[r²SCAN+rVV10] bare Cu(111), surface Cu atom (bonded to 9 Cu, and to Br of the adsorbate; level with the adsorbate-free surface's top heavy atom; one of 10 alike) beside reacted GeBr4 (split into Br2Ge (on Cu) and 2 × Br (on Cu)), coverage 1.14 per nm² (remark: other products may be lower): minimum bond distance r_min(Cu–Cu) = 2.48 angstrom, length of the longest copper–copper bond = 2.57 angstrom, Cu–Br(ads) bond length = 2.78 angstrom